Q: What does r2SCAN+rVV10 give for Tl<sub>3</sub>CeSb<sub>3</sub>Se<sub>8</sub> [R-3m]?
A: The computed direct band gap is 0.05 eV and the computed SOC-corrected band gap is 0.00 eV.

Q: What does r2SCAN give for La<sub>3</sub>PrZr<sub>4</sub>O<sub>14</sub> [R-3m] (remark: 4f levels left out)?
A: The computed direct band gap is 4.48 eV.